Simulation summary

non-crystalline In–Ga–Zn oxide with [In]:[Ga]:[Zn] = 2:3:1, O atom (bonded to 1 In, 1 Ga and 1 Zn; 3.39 Å from the defect) at an O vacancy (charge 0; the missing O was bonded to 3 In; nearest metals In at 1.8 Å, In at 2.0 Å, In at 2.5 Å, Zn at 3.4 Å and Ga at 3.5 Å); r²SCAN (remark: such values missed their lab check; a learned potential made the glass); nuclear quadrupole coupling constant C_Q of ¹⁷O: 3.63 MHz; quadrupolar asymmetry parameter ηQ: 0.60
amorphous In-Zn oxide (In:Zn = 5:1), O atom (bonded to 3 In at 2.00 to 2.12 Å), defect-free, quenched sample 6; r2SCAN with semicore states (remark: such values missed their lab check; a learned potential made the glass); nuclear quadrupole coupling constant C_Q of ¹⁷O: 3.65 MHz
amorphous indium-gallium oxide (1:5 In:Ga), O atom (bonded to 3 Ga; 3.12 Å from the defect) at an O vacancy holding one H (charge -1; as H on metal; the missing O was bonded to 1 In and 2 Ga; nearest metals Ga at 1.3 Å, Ga at 2.0 Å, In at 2.2 Å, Ga at 3.5 Å and Ga at 3.6 Å); r²SCAN (remark: such values missed their lab check; a learned potential made the glass; metals trap two of the electrons, and in HSE06 such forms are almost never as stable as charge +1); nuclear quadrupole coupling constant C_Q of ¹⁷O: 4.65 MHz; quadrupolar asymmetry parameter ηQ: 0.69
amorphous Ga-Zn oxide (Ga:Zn = 1:1), O atom (bonded to 1 Ga and 2 Zn; 3.98 Å from the defect) at an O vacancy (charge +2; the missing O was bonded to 2 Ga and 1 Zn; nearest metals Ga at 3.0 Å, Zn at 3.0 Å, Ga at 3.0 Å, Ga at 3.0 Å and Ga at 3.7 Å); HSE06 on r2SCAN geometries (remark: such values missed their lab check; a learned potential made the glass; includes a lasting rearrangement of the glass); nuclear quadrupole coupling constant C_Q of ¹⁷O: 4.73 MHz
amorphous indium-gallium oxide (3:1 In:Ga), O atom (bonded to 3 In; 1.79 Å from the defect) at interstitial H (charge -1; as a hydroxyl; nearest metals In at 2.5 Å, In at 2.6 Å, In at 2.8 Å, In at 3.0 Å and In at 3.3 Å); LAK on r2SCAN geometries (remark: such values missed their lab check; a learned potential made the glass; it may ionize in a larger cell; metals trap two of the electrons, and in HSE06 such forms are almost never as stable as charge +1; the sign means little, as η is near 1); nuclear quadrupole coupling constant C_Q of ¹⁷O: -3.10 MHz
amorphous gallium-zinc oxide (2:1 Ga:Zn), O atom (bonded to 2 Ga and 1 Zn; 3.36 Å from the defect) (the lower in coupling of 2 such) at an O vacancy with two H 3.4 and 5.8 Å away (charge +2; as one H on metal and a hydroxyl; the missing O was bonded to 2 Ga and 1 Zn; the metals nearest to the vacant site are Ga at 1.7 Å, Ga at 2.0 Å, Zn at 2.2 Å, Ga at 3.3 Å and Zn at 3.4 Å); LAK on r2SCAN geometries (remark: such values missed their lab check; a learned potential made the glass; includes a lasting rearrangement of the glass); nuclear quadrupole coupling constant C_Q of ¹⁷O: 4.10 MHz
non-crystalline In–Ga–Zn oxide with [In]:[Ga]:[Zn] = 2:1:2, O atom (bonded to 2 In and 2 Zn; to 1 In and 2 Zn without the defect; 2.72 Å from the defect) at interstitial H (charge -1; as H on metal; nearest metals Zn at 1.7 Å, Zn at 1.7 Å, In at 3.2 Å, In at 3.2 Å and Zn at 3.5 Å); HSE06 on r2SCAN geometries (remark: such values missed their lab check; a learned potential made the glass; usually not the lowest form at this charge); nuclear quadrupole coupling constant C_Q of ¹⁷O: -2.12 MHz
amorphous gallium-zinc oxide (5:1 Ga:Zn), O atom (bonded to 2 Ga and 1 Zn; 3.99 Å from the defect) at interstitial H (charge +1; as a hydroxyl; nearest metals Ga at 2.4 Å, Zn at 2.6 Å, Ga at 2.6 Å, Zn at 3.1 Å and Ga at 3.1 Å); r²SCAN (remark: such values missed their lab check; a learned potential made the glass; includes a lasting rearrangement of the glass); nuclear quadrupole coupling constant C_Q of ¹⁷O: 6.55 MHz; quadrupolar asymmetry parameter ηQ: 0.41
amorphous Ga-Zn oxide (Ga:Zn = 1:2), O atom (bonded to 1 Ga and 3 Zn; to 1 Ga and 2 Zn without the defect; 3.42 Å from the defect) at an O vacancy (charge +2; the missing O was bonded to 1 Ga and 2 Zn; nearest metals Zn at 1.7 Å, Ga at 2.6 Å, Zn at 3.1 Å, Zn at 3.2 Å and Ga at 3.3 Å); LAK on r2SCAN geometries (remark: such values missed their lab check; a learned potential made the glass; the sign means little, as η is near 1); nuclear quadrupole coupling constant C_Q of ¹⁷O: -3.27 MHz
amorphous In-Ga-Zn oxide (In:Ga:Zn = 1:2:1), O atom (bonded to 4 In; 3.53 Å from the defect) at interstitial H (charge -1; as a hydroxyl; nearest metals Zn at 2.3 Å, Ga at 2.6 Å, In at 2.7 Å, In at 2.7 Å and In at 2.8 Å); HSE06 on r2SCAN geometries (remark: such values missed their lab check; a learned potential made the glass; metals trap two of the electrons, and in HSE06 such forms are almost never as stable as charge +1; includes a lasting rearrangement of the glass); nuclear quadrupole coupling constant C_Q of ¹⁷O: -1.79 MHz
non-crystalline In–Ga–Zn oxide with [In]:[Ga]:[Zn] = 3:2:1, O atom (bonded to 2 In and 2 Ga; 3.65 Å from the defect) at an O vacancy (charge +2; the missing O was bonded to 1 In and 2 Ga; nearest metals In at 2.2 Å, Ga at 2.4 Å, Ga at 3.2 Å, In at 3.7 Å and Ga at 3.8 Å); HSE06 on r2SCAN geometries (remark: such values missed their lab check; a learned potential made the glass); nuclear quadrupole coupling constant C_Q of ¹⁷O: 2.96 MHz
amorphous indium-gallium oxide (1:2 In:Ga), O atom (neighbours Ga at 1.83 Å (which has 4 O), In at 2.12 Å (5 O), In at 2.17 Å (5 O); 2.51 Å from the defect) at an O vacancy holding one H (charge +1; as H on metal; the missing O was bonded to 2 In and 1 Ga; nearest metals Ga at 1.7 Å, In at 2.1 Å, In at 2.3 Å, Ga at 3.4 Å and Ga at 3.5 Å); r²SCAN (remark: such values missed their lab check; a learned potential made the glass); nuclear quadrupole coupling constant C_Q of ¹⁷O: 6.34 MHz; quadrupolar asymmetry parameter ηQ: 0.19
amorphous form of InGaZnO4, O atom (bonded to 3 In and 1 Ga; 3.32 Å from the defect) at an O vacancy holding one H (charge -1; as H on metal; the missing O was bonded to 3 In and 1 Zn; nearest metals In at 1.7 Å, Zn at 1.7 Å, In at 2.1 Å, In at 2.5 Å and Ga at 3.6 Å); LAK on r2SCAN geometries (remark: such values missed their lab check; a learned potential made the glass; it may ionize in a larger cell; metals trap two of the electrons, and in HSE06 such forms are almost never as stable as charge +1); nuclear quadrupole coupling constant C_Q of ¹⁷O: 1.90 MHz
amorphous In-Ga oxide (In:Ga = 2:1), O atom (bonded to 2 In and 2 Ga; 2.90 Å from the defect) at an O vacancy holding one H (charge -1; as H on metal; the missing O was bonded to 1 In and 2 Ga; nearest metals Ga at 1.7 Å, Ga at 1.9 Å, In at 1.9 Å, In at 3.2 Å and In at 3.3 Å); HSE06 on r2SCAN geometries (remark: such values missed their lab check; a learned potential made the glass; it may ionize in a larger cell; metals trap two of the electrons, and in HSE06 such forms are almost never as stable as charge +1); nuclear quadrupole coupling constant C_Q of ¹⁷O: -2.61 MHz
non-crystalline In–Ga–Zn oxide with [In]:[Ga]:[Zn] = 1:4:1, O atom (bonded to 1 In and 2 Ga; 3.78 Å from the defect) at an O vacancy (charge 0; the missing O was bonded to 3 Ga; nearest metals Ga at 1.5 Å, Ga at 1.6 Å, Ga at 2.6 Å, Ga at 3.5 Å and Zn at 3.5 Å); LAK on r2SCAN geometries (remark: such values missed their lab check; a learned potential made the glass); nuclear quadrupole coupling constant C_Q of ¹⁷O: 4.55 MHz
non-crystalline In–Ga–Zn oxide with [In]:[Ga]:[Zn] = 3:1:1, O atom (bonded to 1 In, 1 Ga and 1 Zn at 1.85 to 2.25 Å), melt-quench model no. 7, without defects; r2SCAN with semicore states (remark: such values missed their lab check; a learned potential made the glass); nuclear quadrupole coupling constant C_Q of ¹⁷O: 2.02 MHz